formula	space group	case	method	remark	result
interfacial H in the Mo(110)/Ti-TiN(111) coincidence interface (Ti-terminated TiN)	-	most stable site, one solute atom per 0.98 nm², matched at 14:13 surface cells, rotated by 0.8°, TiN strained by 0.2% and -2.7%	r2SCAN meta-GGA	an idealized interface, with no sites tried inside the TiN	r$_{min}$(H–Ti) measured from the solute 1.98 Å; r$_{min}$(H–Mo) measured from the solute 1.99 Å; H solute charge from Bader analysis -0.65 e; site volume of the H solute from Voronoi tessellation 9.2 Å^3
P21/c-phase HfO$_{2}$ with 12.5% of cation sites Al, 6.25% of cation sites Ce and 3.12% of O sites vacant to compensate charge	-	stress-free, one quasi-random Hf26Al4Ce2O62 cell	r2SCAN meta-GGA	not checked against measurements	energy relative to the polar orthorhombic Pca2_1 phase -59.7 meV per formula unit
Σ59 (3 3 10)[1-10] symmetric tilt grain boundary in bcc Nb	-	-	r2SCAN meta-GGA	this method missed its lab check	grain boundary formation energy 1.23 J/m²; area-normalized excess volume 0.11 Å
SiC	F-43m	intrinsic stacking fault on (111), under 2% tensile biaxial strain in the plane	HSE06 on r²SCAN geometries	not checked against measurements	fault energy per unit area 28.3 mJ/m²
Nb3Si	I-4	r2SCAN structure	PBEsol + Boltzmann transport with a constant mean free path	not checked against measurements	relative resistivity change in a transverse magnetic field (orbital effect, averaged over three axes, B times mean free path of 100 T nm) 4.0 %; relative resistivity change in a transverse magnetic field (orbital effect, averaged over three axes, B times mean free path of 1000 T nm) 84 %; orbital magnetoresistance with field parallel to current (average of three axes, B times mean free path = 100 T nm) 1.6 %; orbital magnetoresistance with field parallel to current (average of three axes, B times mean free path = 1000 T nm) 26 %
amorphous In-Ga-Zn-O (In:Ga:Zn = 4:2:3)	-	O atom (bonded to 3 In; 3.18 Å from the defect) at an O vacancy (charge 0; the missing O was bonded to 3 In and 1 Zn; nearest metals Zn at 1.8 Å, In at 2.1 Å, In at 2.6 Å, In at 2.7 Å and Ga at 3.1 Å)	HSE06 on r²SCAN geometries	such values missed their lab check; a learned potential made the glass	C_Q (e²qQ/h) of ¹⁷O 5.52 MHz
CrB-type VB	-	-	PBEsol + Boltzmann transport	the same calculation in r2SCAN missed its lab check	EMFP at 295 K, ∥ a (ρλ product / phonon-limited resistivity) 14.6 nm; electron mean free path λ along b at 295 K, from the ρλ product and the phonon-limited resistivity 14.6 nm; electron mean free path in the c direction at 295 K, as the ρλ product over the electron-phonon resistivity 14.3 nm; current-weighted electron mean free path along the a axis at 295 K 16.1 nm; current-weighted electron MFP along b at 295 K 15.9 nm; λ$_{e}$ along c (current-weighted, T = 295 K) 15.5 nm
amorphous In-Ga-Zn oxide (In:Ga:Zn = 10:1:1)	-	O atom (bonded to 3 In and 1 Ga; 3.54 Å from the defect) at an O vacancy holding two H (charge +2; as one H on metal and a hydroxyl; the missing O was bonded to 4 In; nearest metals In at 2.1 Å, In at 2.2 Å, In at 2.3 Å, In at 2.3 Å and In at 3.4 Å)	LAK on r²SCAN geometries	such values missed their lab check; a learned potential made the glass	C_Q (e²qQ/h) of ¹⁷O 2.41 MHz
F-adsorbed Ru(0001) (θ = 7.9 F/nm², initially adsorbate-free surface)	-	reaction 1/2 F2(g) → F(surface), 0.76 nm² cell	r²SCAN+rVV10	this method missed its lab check	mean reaction energy between zero coverage and this coverage -3.27 eV; mean reaction energy between 5.3 nm⁻² and this coverage -3.16 eV
amorphous In-Ga-Zn-O (In:Ga:Zn = 3:2:1)	-	O atom (neighbours Ga at 1.97 Å (which has 5 O), Zn at 2.01 Å (4 O), In at 2.06 Å (5 O), In at 2.27 Å (6 O); 3.12 Å from the defect) at interstitial H (charge -1; as H on metal; nearest metals Ga at 1.8 Å, In at 2.0 Å, Zn at 2.4 Å, In at 2.5 Å and Ga at 2.8 Å)	r²SCAN ΔSCF	not checked against measurements; a learned potential made the glass; usually not the lowest form at this charge; includes a lasting rearrangement of the glass; without the cell's charged background, about 0.2 eV higher per unit of positive charge	core-electron binding energy shift ΔCEBE of O 1s from the O mean in the defect-free film 0.75 eV
TiSi$_{2}$	Fddd	iron diffusing by the vacancy mechanism, on Ti's site, paired with a vacancy of Ti, axes a < b < c	optB86b-vdW on r²SCAN geometries	not checked against measurements	solute–vacancy binding energy (positive = attractive) 0.37 eV
surface reaction MoO(OH)I$_{2}$* + H* ⟶ MoOI$_{2}$* + H$_{2}$O* on the Mo(110) slab	-	-	harmonic transition-state theory on rev-vdW-DF2	this method missed its lab check on barriers; only an estimate, as no saddle converged; further bonds break past the saddle	lg(k$_{f}$/s⁻¹) at 200 °C, site-normalised, unit coverages -2.2; lg(k$_{f}$/s⁻¹) at 300 °C, site-normalised, unit coverages 0.5; lg(k$_{f}$/s⁻¹) at 400 °C, site-normalised, unit coverages 2.4; log10 of the reverse rate coefficient in s⁻¹ per surface site at 300 °C, for unit coverages of the reacting species 10.6
gas-phase reaction MoO2(tBu-amd)2 → MoO2(tBu-amd) + tBu-amd	-	tBu-amd: N,N'-di-tert-butylacetamidinato	r²SCAN-D4//PBE0-D3(BJ)	not checked against measurements	bond dissociation enthalpy, ΔH_298 243.3 kJ/mol
the aqueous cleavage of the Si-Si bond of Si(OH)-Si at a corner of a ten-atom cage cut from silicon and capped with H, as on a (111) face (a cluster model of silicon) by water	-	3 further explicit waters, in pure water, associative path	ωB97M-V/SMD//B3LYP-D4	this method missed its lab check	Gibbs free energy barrier at 25 °C (largest rise from the reactants or any preceding minimum) 102.5 kJ/mol; log10 of the per-bond transition state theory rate in s⁻¹ at 25 °C in pure H2O -5.2
C	Fd$\bar{3}$m	point defect $\mathrm{Mg_{C}}$, in its lowest form at each charge	r2SCAN meta-GGA	-	relaxation volume for q = -1, E$_{F}$ at the VBM 11.0 Å^3; relaxation volume ΔV$_{rel}$ of the -1 charge state, Fermi energy at the conduction band edge 10.2 Å^3; ∂E^f/∂ε$_{biax}$, (001) plane, tensile ε > 0, q = -1, E$_{F}$ = VBM -555 meV/%; strain sensitivity of the defect formation energy under [110] uniaxial tensile stress, signed minimum over orientations (q = -1, Fermi level at VBM) -301 meV/%; maximum strain derivative of the defect formation energy over orientations, uniaxial tension along [110], charge state -1, Fermi level at the VBM -247 meV/%
surface reaction Ta(NH)F$_{5}$(a) → Ta(NH)F$_{4}$(a) + F(a) on the N termination of ε-TaN(10$\bar{1}$1)	-	-	rev-vdW-DF2	this method missed its lab check; the barrier may be far too high, as the path may not begin at the reactant's lowest pose	activation energy from the adsorbed reactant 0.51 eV